First-principles data

According to PBE0-D3(BJ)//ωB97X-D3(BJ), the gas-phase dissociative electron attachment e⁻ + MgCp(NEt2) → MgCp⁻ + NEt2 (remark: not checked against measurements) has a thermochemical threshold Eth(0 K) of 1.93 eV.
According to r2SCAN-D4//ωB97X-D3(BJ), the gas-phase dissociative electron attachment e⁻ + V(O)Et3 → VEt3 + O⁻ (remark: not checked against measurements) has a thermochemical threshold Eth(0 K) of 5.46 eV.
According to B2GP-PLYP-D3(BJ)//ωB97X-D3(BJ), the gas-phase dissociative ionization e⁻ + YCl2(OtBu) → YCl(OtBu)⁺ + Cl + 2 e⁻ (remark: not checked against measurements) has a thermochemical threshold Eth(0 K) of 11.11 eV.
At the ωB97M-V//ωB97X-D3(BJ) level, the gas-phase ion-pair formation e⁻ + SnCl(NMe2) → SnCl⁻ + NMe2⁺ (rearranged) + e⁻ (remark: not checked against measurements) shows a thermochemical threshold Eth(0 K) of 7.18 eV.